DFT results

[hybrid DFT (HSE06)] RbKNaAgF₆ [F4̄3m, no. 216], at the lattice parameters of RbKNaCuF₆: calculated band gap Eg = 0.00 eV
[hybrid DFT (HSE06)] Ti₄O₅ [I4/m, no. 87], biaxially strained by +2% in the (100) plane, cell otherwise fixed: calculated band gap Eg = 0.00 eV
[PBEsol+DMFT] MoPtGa [Cmmm, no. 65], under uniaxial strain of -1% in the [100] direction: calculated band gap Eg = 0.00 eV
[DFT-PBEsol] Cd₃PtGa₃Ge₂ [P6̄2m, no. 189], pressurized to 6 GPa: calculated band gap Eg = 0.00 eV
[hybrid DFT (HSE06)] La₄FeCuCo₂Ge₈ [Cm, no. 8], biaxially strained by -4.5% in the (001) plane, cell otherwise fixed: calculated band gap Eg = 0.00 eV
[hybrid DFT (HSE06)] CuScBrI₃ [P1, no. 1]: calculated band gap Eg = 3.56 eV
[DFT-PBEsol] YScAl₄N₆ [Pm, no. 6], under uniaxial strain of +1.2% in the [001] direction: calculated band gap Eg = 1.21 eV
[DD-r2SCANH] YGaO₃ [Pm3̄m, no. 221], at the lattice parameters of LaGaO₃: calculated band gap Eg = 4.78 eV
[B1WC] ordered GeS₀.₅Se₀.₅Te [P2, no. 3]: calculated band gap Eg = 1.12 eV
[DFT (LDA)] cubic quadruple perovskite SrMn₇O₁₂: calculated band gap Eg = 0.00 eV
[MS-PBEl] LaPtAuPb2 [P4/nmm]: calculated band gap Eg = 0.00 eV
[DFT-PBEsol] Ni2AgSn [Ama2], at 6 GPa: calculated band gap Eg = 0.00 eV
[hybrid DFT (HSE06)] Pu₂Rh₂In [P4/mbm, no. 127], under uniaxial strain of +2.4% in the [100] direction: calculated band gap Eg = 0.00 eV
[hybrid DFT (HSE06)] Nb3GaC2 [P63/mmc]: calculated band gap Eg = 0.00 eV
[PBE0] In₂GaAl₂BAs₆ [P1, no. 1], P1 ordering, 60% unlike pairs: calculated band gap Eg = 1.34 eV
[AM05] AgCd₂AlTe₄ [I4̄2m, no. 121]: calculated band gap Eg = 0.98 eV
[hybrid DFT (HSE06)] ordered ZnSiP₀.₅SbAs₀.₅ [P1, no. 1]: calculated band gap Eg = 1.11 eV
[DFT (r2SCAN)] TaV8Mo [C2/m]: calculated band gap Eg = 0.00 eV
[hybrid DFT (HSE06)] AuAl₃In₂Se₈ [P4̄, no. 81]: calculated band gap Eg = 1.40 eV
[DFT (r2SCAN)] Ca2CoZnO6 [C2/m]: calculated band gap Eg = 0.00 eV
[evGW0@r2SCAN] HP1-SiS₂: calculated band gap Eg = 5.17 eV
[BEEF-vdW] Bi8Te3 [R-3m], at 4 GPa: calculated band gap Eg = 0.00 eV
[DFT (r2SCAN)] Eu2H3Cl [P-3m1], +2.4% biaxial strain in the (0001) plane: calculated band gap Eg = 0.33 eV
[HSE03] AlTa₂W₅ [Pm, no. 6]: calculated band gap Eg = 0.00 eV
[r2SCAN+D3(BJ)] C6H6N2OS2 [P21], at 0.5 GPa: calculated band gap Eg = 1.90 eV
[hybrid DFT (HSE06)] Gd3S2F4 [I4/mmm]: calculated band gap Eg = 0.00 eV
[hybrid DFT (HSE06)] ordered GaAs₀.₄Sb₀.₆ [I4̄m2, no. 119]: calculated band gap Eg = 0.75 eV
[DFT-PBEsol] LiMg₂La [Fm3̄m, no. 225]: calculated band gap Eg = 0.00 eV
[hybrid DFT (HSE06)] Pb₄MgSeTe₄ [I4/mmm, no. 139], at the lattice parameters of Pb₄CdSeTe₄: calculated band gap Eg = 1.36 eV
[GW (G0W0 from HSE06)] PbS₃ [P2₁/m, no. 11], pressurized to 1.5 GPa (remark: doubtful): calculated band gap Eg = 0.67 eV
[vdW-DF3-opt2] Al₃Te₂Se₂ [C2/m, no. 12], (100) in-plane biaxial strain of +0.75%: calculated band gap Eg = 0.00 eV
[HSE06@PBE] CsZnAs3O6 [R3]: calculated band gap Eg = 4.22 eV